Calculated properties

We ran PBE on a free-standing 2D crystal of ordered MgFeClI₂.₅Br₀.₅ (remark: doubtful: it includes the strain energy of another functional's geometry) and found that its enthalpy of mixing from the two-dimensional end members MgFeClBr₃ and MgFeClI₃ of the same structure type is -1.248 meV/atom.